| Crystal | Symmetry | Case | Method | Electron affinity [eV] |
|---|---|---|---|---|
| TiGeN$_{2}$O(010) surface | Cc, #9 | d$_{slab}$ = 12.0 Å | AM05 | 3.0 |
| Sr$_{2}$AgO$_{2}$Br(11$\bar{2}$0) surface | R$\bar{3}$m, #166 | d$_{slab}$ = 6.0 Å | PBEsol | 1.8 |
| Pb4O2SBr2 | C2/m | (010) surface, 8.1 Å film | PBEsol | 3.1 |
| Ag2ZnSiS4 | Pmn21 | (110) surface, 10.0 Å film | PBEsol | 3.6 |